DFT results

I at a vacancy trap on the C sublattice of tantalum carbide [Fm-3m, No. 225] was studied in PBEsol on rescaled r²SCAN geometries (remark: not checked against measurements; the small cell strains the interstitial, raising its energy; the small cell strains the trapped impurity, raising its energy), where its common logarithm of the vacancy content per matrix atom that puts half of the I in I–vacancy complexes at 100 °C equals -71.5, its common logarithm of the vacancy content per matrix atom that puts half of the I in I–vacancy complexes at 400 °C equals -39.3 and its common logarithm of the vacancy content per matrix atom that puts half of the I in I–vacancy complexes at 800 °C equals -24.3.

Within PBEsol on rescaled r²SCAN geometries, I trapped at a vacancy of Ir in IrO2 [P42/mnm] (remark: not checked against measurements; the small cell strains the interstitial, raising its energy) is found to have a common logarithm of the vacancy content per matrix atom that puts half of the I in I–vacancy complexes at 100 °C of -108.8, a common logarithm of the vacancy content per matrix atom that puts half of the I in I–vacancy complexes at 400 °C of -60.3 and a common logarithm of the vacancy content per matrix atom that puts half of the I in I–vacancy complexes at 800 °C of -37.9.